DFT results

bare amorphous InGaZnO4, O atom (bonded to N) of intact adsorbed N2O, coverage 0.86 per nm² / HSE06 ΔSCF on r²SCAN+rVV10 geometries (remark: not checked against measurements; one small patch, and a learned potential made the glass; less sure, as electrons probably drifted into a level that the hole pulls down) / O 1s core-level shift (CLS) from the line of O bound to N in gas-phase N2O 0.04 eV
reaction Pt(MeCp)(CH3)2* → Pt(CH3)2* + (MeCp)* on PtSi(011) / non-spin-polarized r²SCAN+rVV10//rev-vdW-DF2 in VASP (remark: the same calculation in rev-vdW-DF2 missed its lab check; these minima needn't be the lowest) / forward barrier height from the neighboring reactant-side minimum to the saddle point 0.029 eV / reverse E_a from the product-side minimum next to the TS 1.160 eV
Ge, Ge interstitial (Ge_i), at the measured lattice, charge +1, spin 1/2, about Cs symmetry, nucleus: Ge with 5 Ge at 2.41 to 2.82 Å, 5.13 Å from the atom with the most spin / PBEsol on HSE06 geometries (remark: this charge is never the stable one) / spin density integrated over the atom's Voronoi cell 0.041 electrons
Li2Sb [P-62c], r2SCAN-relaxed structure / r²SCAN + spin-orbit coupling / areal ballistic conductance for transport normal to the (0001) plane 0.259 ×10¹⁵ S/m² / areal ballistic conductance for transport normal to the (10-10) plane 0.0432 ×10¹⁵ S/m² / areal ballistic conductance for transport normal to the (11-20) plane 0.0430 ×10¹⁵ S/m² / areal ballistic conductance for transport normal to the (10-11) plane 0.192 ×10¹⁵ S/m²
Sc2Ir [Fd-3m], r2SCAN-relaxed structure / r²SCAN + spin-orbit coupling / areal ballistic conductance for transport normal to the (001) plane 0.191 ×10¹⁵ S/m² / areal ballistic conductance for transport normal to the (110) plane 0.199 ×10¹⁵ S/m² / areal ballistic conductance for transport normal to the (111) plane 0.199 ×10¹⁵ S/m²
hydroxylated monoclinic ZrO2(001), with 7.5 bridging OH per nm², etch step *Zr + *OH + HBr(g) → *Zr-Br + H2O(g) (HBr turning OH into H2O), 1.07 nm² cell / HSE06-D3(BJ)//r²SCAN+rVV10 / calculated HOMO–LUMO gap of the thin slab before the step, including surface states 5.52 eV / energy of the highest occupied state of the initial slab, referenced to vacuum -7.86 eV / energy of the lowest unoccupied state of the initial slab, referenced to vacuum -2.35 eV / calculated thin-slab band gap including surface states after the reaction step and removal of any gaseous product 4.39 eV / highest occupied energy level of the slab relative to vacuum after the reaction step and removal of any gaseous product -7.24 eV / lowest unoccupied energy level of the slab relative to vacuum after the reaction step and removal of any gaseous product -2.86 eV
polar o-HfO2 co-doped on the cation sublattice with La (6.25%) and Nb (6.25%), zero external stress, single Hf28La2Nb2O64 SQS cell, concerted ferroelectric switching by O migration across the cation layers via Pbcm / DFT-LDA (remark: not checked against measurements) / ferroelectric switching energy barrier 145.2 meV per formula unit / energy offset of the reversed-polarization state from the starting state, without dopant migration 1.8 meV per formula unit / half of the polarisation reversal 2P_s along the c-axis 67.7 μC/cm²
tetragonal P42/nmc ZrO2 containing 12.5 substitutional Si atoms per 100 cation sites (dopants successively filling adjacent cation sheets normal to the polar phase's [100] direction), relaxed lattice, Zr28Si4O64 simulation cell / DFT-LDA (remark: not checked against measurements; the tetragonal cell is distorted, and is tetragonal only on average) / calculated VBM–CBM gap (counting any defect levels) 3.92 eV
reaction Ru(dmbd)(CO)2* → Ru(dmbd)(CO)* + CO* on Ru(0001), dmbd: 2,3-dimethylbutadiene / harmonic transition-state theory on optB88-vdW//rev-vdW-DF2 (remark: the same calculation in rev-vdW-DF2 missed its lab check on barriers) / log10 of the forward rate coefficient in s⁻¹ at 200 °C 10.9 / log10 of the forward rate coefficient in s⁻¹ at 300 °C 11.4 / log10 of the forward rate coefficient in s⁻¹ at 400 °C 11.9 / log10 of the backward rate constant in site⁻¹ s⁻¹ at 300 °C and unit coverages 8.5
a-Si3N4 with an areal density of 4.3 per nm² for NH2 and 4.3 per nm² for NH, reaction NH2* + CF3COOH → O2CCF3* + NH3, 1.16 nm² of surface per supercell / HSE06-D3(BJ)//r²SCAN+rVV10 (remark: r2SCAN+rVV10 missed its lab check on barriers; its edge-sharing tetrahedra may be unusually reactive; one patch of a glass that a learned potential made; the slab has a lower form) / surface reaction barrier starting from the adsorbed state 0.64 eV / transition-state energy relative to the separated reactants -0.28 eV / largest E_a from a path minimum 0.86 eV
NiAl [Pm-3m], free-standing 0.74 nm thick (111) film, 9 atomic layers, both faces Al-terminated, with 7.1 F atoms/nm² adsorbed in an ordered layer on the top face / r²SCAN (remark: this method missed its lab check on elements' work functions) / electron work function W, mean of the top and bottom sides 5.78 eV
a-InGaZnO (In:Ga:Zn = 1:1:4), O atom (bonded to 1 In, 1 Ga and 1 Zn; 2.56 Å from the defect) at an O vacancy holding two H (charge 0; as two H on metals; the missing O was bonded to 1 In and 3 Zn; nearest metals Zn at 1.9 Å, Zn at 2.1 Å, Zn at 2.3 Å, In at 2.6 Å and Zn at 3.1 Å) / r²SCAN (remark: such values missed their lab check; a learned potential made the glass) / ¹⁷O QCC (C_Q) 2.62 MHz / EFG tensor asymmetry 0.30
zinc-blende GaAs [F-43m], C on As's site, charge -1, atom: Ga with 1 C at 2.05 Å and 3 As at 2.52 Å, 2.0 Å from the defect / PBEsol ΔSCF on r²SCAN geometries (remark: such values missed their lab check, which had only other elements; one k-point can split like atoms by about 0.3 eV) / Ga 2p core-level binding energy shift from the defect-free crystal -0.30 eV
hydroxylated hexagonal La2O3(0001) (10.0 OH/nm²), Hf atom (in C4H12HfN2; bonded to 2 N, and to 3 O of the surface) of the adsorbed product of the step O-H* + O-Hf(NMe2)3* → (O)2Hf(NMe2)2* + HNMe2 (earlier: Hf(NMe2)4 binds at O-H and loses NMe2 as HNMe2), surface concentration Γ = 0.83 nm⁻² / HSE06 ΔSCF on r²SCAN+rVV10 geometries (remark: its lab check passed, but had no case like this; one of several forms of this termination; the surface is metastable, as it has a lower form; its calibration, in a metal, may not carry over; the product may have lower forms; a little less sure, as it converged slowly; less sure for a transition metal in a compound) / Hf 4f7/2 BE (vs. E_vac of the adsorbate-free surface, one-point calibration to experiment) 18.46 eV
amorphous form of Ga2O3, Ga atom (with a share of the trapped electrons; neighbours O at 1.92, 1.98, 2.00 and 2.05 Å; nearest metal Ga at 2.63 Å; 1.58 Å from the defect) at an O vacancy (charge 0; the missing O was bonded to 3 Ga; nearest metals Ga at 1.5 Å, Ga at 1.6 Å, Ga at 2.5 Å, Ga at 3.3 Å and Ga at 3.3 Å) / LAK on r²SCAN geometries (remark: such values missed their lab check; a learned potential made the glass) / C_Q(⁷¹Ga) -13.8 MHz / EFG tensor asymmetry 0.82
wz-GaN:Mg,Hf with 16.7% Mg and 16.7% Hf as percentages of all cation sites, (0001) film, +2% biaxial strain, one Ga32Mg8Hf8N48 SQS / DFT-LDA (remark: not checked against measurements) / a-axis lattice parameter 3.317 angstrom / c-axis lattice parameter 5.069 angstrom
loss of one H atom from adsorbed SiH2Cl to the Cu(111) surface, leaving SiHCl* and H* / RPBE//rev-vdW-DF2 / activation barrier relative to the adsorbed reactant 0.26 eV
formation of the ReF2⁺/F⁻ ion pair in electron collisions with free ReF3 molecules / PBE0-D3(BJ)//ωB97X-D3(BJ) (remark: not checked against measurements) / thermodynamic threshold energy at 0 K 10.42 eV
t-phase HfO2 (P42/nmc) with 6.25% In (cation-site basis) and 1.56% compensating O vacancies (O-site basis), coherent with the (001) plane of the polar phase at -2% biaxial strain, in its own most stable orientation, one SQS supercell (Hf30In2O63) / r²SCAN+rVV10 (remark: not checked against measurements; the tetragonal cell is distorted, and is tetragonal only on average) / shortest lattice parameter of the pseudocubic cell 4.928 angstrom / intermediate edge length of the pseudocubic cell 5.127 angstrom / length of the longest pseudocubic cell edge 5.131 angstrom
GeH(GeH3)2-H + HO2⁻ reaction (aqueous Ge–H oxidation, Ge cluster model), one-step oxidation pathway at c_etchant = 1 M, model with 3 additional explicit H₂O / PBE0-D3(BJ)/SMD//B3LYP-D4 (remark: this method missed its lab check; B3LYP-D4 and ωB97M-V disagree, so the saddle may be misplaced; ωB97M-V's barriers for Ge and SiGe are far above those from measured etch rates) / Gibbs energy of activation at 25 °C taken as the largest increase from the reactants or any preceding minimum 108.7 kJ mol⁻¹ / log10 of the reaction rate per bond in 1/s from the Eyring equation at 25 °C with 1 M etchant -6.3
TiC [Fm-3m], randomly distributed Si_Ti substitutional defects, Ti-site fraction 6%, overall site fraction 2.9/100 / r²SCAN on PBEsol geometries / g(E_F), electronic density of states per atom at the Fermi level 0.13 states/(eV atom)
B–Co pair (neutral atoms, isolated), for the lowest-energy unrestricted determinant found / scalar-relativistic PBE0 (remark: unlike r2SCAN's) / excess of α over β electrons at an interatomic distance of 0.4 Å 0.00 / excess of α over β electrons at an interatomic distance of 0.45 Å 0.00 / excess of α over β electrons at an interatomic distance of 0.6 Å 0.00
substrate-free Hf0.5Zr0.5O2 film 12 cation layers thick, cut parallel to the (210) plane of the antipolar Pbca crystal, hkl relative to a 10.0 Å × 5.2 Å × 5.1 Å cell, alternating Hf and Zr cation planes, unpassivated / r²SCAN+rVV10 (remark: not checked against measurements) / average cation Bader charge in cation layer 7 (counted from the surface with the higher vacuum level) 2.67 e / average cation Bader charge in cation layer 8 (counted from the surface with the higher vacuum level) 2.67 e / average cation Bader charge in cation layer 9 (counted from the surface with the higher vacuum level) 2.67 e / average cation Bader charge in cation layer 10 (counted from the surface with the higher vacuum level) 2.67 e / average cation Bader charge in cation layer 11 (counted from the surface with the higher vacuum level) 2.65 e / average cation Bader charge in cation layer 12 (counted from the surface with the higher vacuum level) 2.58 e
V_O with 2 added F near the a-Al2O3/a-InGaZnO4 interface, 2.0 Å into the a-Al2O3 from interface 1 / r²SCAN (remark: one site in one model; not checked against measurements) / binding energy of 2 F relative to free atoms (positive = bound), in charge state 0 before and after 10.91 eV